Task: estimate the GGA-PBEsol result for FePtNi$_{6}$ in Pmm2 (under biaxial strain of -1.5% in the (001) plane).
Answer: magnetic moment 0.88 μB per atom